Computed values

Task: estimate the GGA-PBE result for tetragonal RuCuAl<sub>4</sub> (I422).
Answer: density of states within about 0.4 eV of the Fermi level 0.487 states/eV per atom

Task: estimate the vdW-DF-C09 result for a neutral Sc vacancy in YScAl2N4 (R-3m) (32-atom cell) (remark: doubtful: the moment doesn't fit the electron count, so bands are partly filled on this k-mesh).
Answer: theoretical widest gap near the Fermi level 0.517 eV and theoretical gap between filled and empty levels 0.000 eV

Q: What does LDA give for rhombohedral Y<sub>2</sub>ScAlO<sub>6</sub> (R-3)?
A: The hole mass (harmonic mean over directions) is 0.959 m_e.

Task: estimate the PET-OMat-S (machine-learned potential) result for a neutral S vacancy defect (Vac<sub>S</sub>) in monoclinic CdZn<sub>2</sub>STe<sub>2</sub> (Cm) (36-atom cell, chemical potentials of the pure elements).
Answer: formation energy 2.69 eV

Task: estimate the GGA-PBE result for β-Sn(110) surface (thickness t = 4.2 Å).
Answer: mean distance to the nearest neighbour 2.953 Å, distance between the film's outermost nuclei 1.924 Å and shortest distance between two atoms 2.953 Å

Q: What does PW91 give for monoclinic Sc<sub>2</sub>TiSiO<sub>7</sub>(010) surface (Cm) (thickness t = 4.3 Å) (remark: doubtful: it includes the strain energy of another functional's geometry)?
A: The surface energy is 1.43 J/m².

Task: estimate the r²SCAN result for orthorhombic ZnAsS(010) surface (Pnma) (thickness t = 3.7 Å).
Answer: mean distance to the nearest neighbour 2.292 Å, distance between the film's outermost nuclei 2.062 Å and shortest distance between two atoms 2.261 Å

Task: estimate the GGA-PBE result for tetragonal BP (I-4m2) (at a (001) biaxial strain of +1.6%).
Answer: lattice constant a 3.266 Å and lattice constant c 4.515 Å

Q: What does MACE-MPA-0 (machine-learned potential) give for trigonal Li<sub>2</sub>SnN<sub>2</sub> (P-3m1)?
A: The formation energy is -0.28 eV per atom.

Q: What does AM05 give for a neutral In vacancy defect (Vac<sub>In</sub>) (site 2 of 2) in monoclinic In<sub>2</sub>Al<sub>2</sub>P<sub>3</sub>As (Cm) (+0.5% biaxial strain in the (001) plane of the ordered structure, 48-atom supercell, referenced to the pure elements) (remark: doubtful: it includes the strain energy of another functional's geometry)?
A: The formation energy is 4.17 eV.

Q: What does LDA give for Cd3WN4 (Pmn21)?
A: The mean electron effective mass is 0.76 electron masses.

Q: What does PBE+D3(BJ) give for a neutral Mg vacancy defect (Vac<sub>Mg</sub>) (site 1 of 2) in rhombohedral Mg<sub>3</sub>ZnO<sub>4</sub> (R-3m) (supercell size: 32 atoms)?
A: The theoretical widest gap near the Fermi level is 3.159 eV and the theoretical gap between filled and empty levels is 0.000 eV.